| compound | space group | case | experimental value | theory | result |
|---|---|---|---|---|---|
| Ru8Ni8Sc6Si7 | Fm-3m | (110) facet, nonmagnetic calculation | - | r2SCAN meta-GGA | surface formation energy 2.10 J/m2 |
| ScMn2SrAsO3 | I4mm | (100) facet | - | r2SCAN meta-GGA | surface formation energy 0.91 J/m2 |
| Ta3Te5 | C2/m | - | - | r2SCAN meta-GGA | atomic volume 27.7 A^3/atom |
| TiMn2Ge | Fm-3m | - | - | r²SCAN+rVV10 | shear modulus 56 GPa; tensile modulus 142 GPa |
| AlN | F-43m | - | - | r²SCAN+rVV10 | relative energy of the rock-salt structure 124 meV/atom |
| YMo2N3 | P-3 | - | - | r2SCAN meta-GGA | magnetic moment per atom 0.00 Bohr magnetons per atom |
| Au4Ag2Ra | I4/mmm | - | - | r2SCAN meta-GGA | magnetic moment per atom 0.00 Bohr magnetons per atom |
| Li3ScNi2 | P3 | - | - | r2SCAN meta-GGA | ΔEf -0.16 eV/atom |
| MnF3 | P6/m | start: HSE06 | - | spin-polarised G0W0@HSE06 (with r²SCAN+U's spin-orbit coupling added) | QP band gap Eg (G0W0/HSE06, with SOC) 3.86 eV; energy separation between spin-up and spin-down conduction band minima from one-shot GW on HSE06 with spin-orbit interaction 2.44 eV; E(lowest empty d) − E_CBM (G₀W₀/HSE06 + SOC) 0.00 eV |
| Cd8Ru3Nb5O28 | C2 | - | - | r2SCAN meta-GGA | D_calc 6.43 g/cm3; formation energy ΔEcp relative to the most competing phases 15 meV/atom; cohesive energy per atom 5.08 eV/atom |
| CrS | P4_2/mmc | - | CrS (C2/c): ordered moment = 3.4 μB (for Cr, 77 K) | r2SCAN meta-GGA | largest atom-resolved magnetic moment 3.31 μ_B; magnetisation μ0M 0.00 T; lowest energy among non-FM spin configurations, referenced to FM -28 meV per magnetic atom |
| V2PO4F | I4_1/amd | - | - | r²SCAN+U | atomic volume 11.9 A^3/atom |
| MoMg2O5 | P-1 | - | - | r2SCAN meta-GGA | D_calc 4.36 g/cm3; formation energy ΔEcp relative to the most competing phases 51 meV/atom; cohesive energy per atom 5.47 eV/atom |
| Ba3B19O7 | C2 | - | - | r2SCAN meta-GGA | magnetic moment per atom 0.00 Bohr magnetons per atom |
| Be4IrLu | F-43m | - | - | r2SCAN meta-GGA | atomic volume 11.4 A^3/atom |
| RhSbSe | Pmn21 | no spin | - | r²SCAN+rVV10 | calculated E_gap 0.00 eV |
| InSbSe3 | R3m | - | InSbSe3 (α, orthorhombic): band gap = 1.1 eV | r²SCAN+rVV10 | calculated E_gap 0.75 eV |
| La4SbO4I | C2/m | - | - | r²SCAN+D4 | ΔEf -3.16 eV/atom |
| RuO3 | Cmcm | - | - | r²SCAN+rVV10 | calculated E_gap 0.00 eV |
| SnTiO2 | P2/m | - | - | r²SCAN+U+rVV10 | D_calc 5.59 g/cm3; formation energy ΔEcp relative to the most competing phases 52 meV/atom; DOS(EF) 0.16 per eV per atom |
| Sn2CaP2 | R-3m | - | - | rev-vdW-DF2 | magnetic moment per atom 0.00 Bohr magnetons per atom |
| Bi6MnMg10Te2 | P3m1 | - | - | r²SCAN+rVV10 | largest atom-resolved magnetic moment 4.38 μ_B; magnetisation μ0M 0.00 T; magnitude of the spin polarization at the Fermi level 0.00 %; lowest energy among non-FM spin configurations, referenced to FM -57 meV per magnetic atom |
| ScGaSb2 | P-6m2 | - | - | r²SCAN+rVV10 | magnetic moment per atom 0.00 Bohr magnetons per atom |
| L10 PtV | - | - | - | r2SCAN meta-GGA | D_calc 14.38 g/cm3; cohesive energy per atom 5.81 eV/atom; DOS(EF) 0.645 per eV per atom |